DFT results

GaAlIn2S2Te2 (space group C2, no. 5) | rVV10 (remark: doubtful: it includes the strain energy of another functional's geometry) | mixing enthalpy with respect to C2 InGaSTe and C2 InAlSTe 80.76 meV per atom